First-principles data

r²SCAN predicts that a Cu_Pt center in PtS-type platinum monoxide (1 out of 16) has a lattice constant a of 3.107 Å, a cell parameter along the c axis of 5.320 Å, a ⟨d_NN⟩ (dopant site, 4-fold coordination) of 2.034 Å and a volumetric strain based on volume per atom of -0.939 %. rVV10 gives NbMoS4 (P-6m2) a lattice constant a of 3.295 Å and a cell parameter along the c axis of 12.31 Å. PBE gives Rb2GeS3 (C2/m) a lattice constant a of 13.79 Å, a b of 7.017 Å, a cell parameter along the c axis of 9.906 Å and a conventional unit-cell parameter β of 125.7 degrees. PBE gives Zr3NbC4 (R-3m) a lattice constant a of 3.286 Å and a cell parameter along the c axis of 32.24 Å. r²SCAN gives Si2GeO6 (C2) a lattice constant a of 8.649 Å, a b of 4.903 Å, a cell parameter along the c axis of 5.495 Å, a calculated density of 3.204 g/cm^3, an average nearest-neighbor distance of 1.631 Å and a conventional unit-cell parameter β of 90.57 degrees. PBEsol predicts that Ni substituting for Co in ZrCoH3 (Cmcm) (12.5% Ni) has a lattice constant a of 3.506 Å, a b of 10.30 Å, a cell parameter along the c axis of 4.232 Å, a ⟨d_NN⟩ (dopant site, 4-fold coordination) of 1.732 Å and a volumetric strain based on volume per atom of 0.156 %. PBE gives an Al_Si center in ordered Si0.5Sn0.25Ge0.25 (P-4m2) (6.25% Al doping) a lattice constant a of 4.125 Å, a cell parameter along the c axis of 5.878 Å, a ⟨d_NN⟩ (dopant site, 4-fold coordination) of 2.570 Å and a volumetric strain based on volume per atom of 0.544 %. PBEsol predicts that In3Ga3As4Sb2 (P3m1) has a lattice constant a of 4.259 Å and a cell parameter along the c axis of 20.99 Å. PBEsol predicts that CoAgAl2 (P4/mmm) has a lattice constant a of 2.855 Å, a cell parameter along the c axis of 6.684 Å, a calculated density of 6.731 g/cm^3, an average nearest-neighbor distance of 2.540 Å and a shortest interatomic distance of 2.451 Å. PBEsol gives B2 CoFe a lattice constant a of 2.799 Å, a calculated density of 8.691 g/cm^3, an average nearest-neighbor distance of 2.424 Å and a shortest interatomic distance of 2.424 Å. In experiments on it, a = 2.855 Å (CsCl type (B2)) and the density is 8.23 g/cm³ (wairauite, calculated from X-ray cell). PBEsol gives W2Mo (Fmmm) a lattice constant a of 3.143 Å, a b of 4.449 Å, a cell parameter along the c axis of 13.35 Å, a calculated density of 16.50 g/cm^3, an average nearest-neighbor distance of 2.719 Å and a shortest interatomic distance of 2.719 Å. PBE gives O substituting for C (4-fold site) in Al6C3N2 (R-3m) (11.1% O) a lattice constant a of 3.261 Å, a cell parameter along the c axis of 40.31 Å, a ⟨d_NN⟩ (dopant site, 4-fold coordination) of 1.953 Å and a volumetric strain based on volume per atom of -1.392 %. PBEsol gives ordered Ge0.4Si0.6 (Cm) a lattice constant a of 12.97 Å, a b of 3.912 Å and a cell parameter along the c axis of 9.583 Å. PBEsol gives Bi substituting for Te (site 1 of 2) in TeSe (C2) (16.7% Bi) a lattice constant a of 13.03 Å, a b of 4.162 Å, a cell parameter along the c axis of 7.367 Å, a ⟨d_NN⟩ (dopant site, 2-fold coordination) of 2.824 Å and a volumetric strain based on volume per atom of -0.099 %. PBE gives Fe7Co (Im-3m) a lattice constant a of 5.682 Å. PBE predicts that Cu3HgC (R-3m) has a lattice constant a of 5.676 Å and a cell parameter along the c axis of 6.925 Å.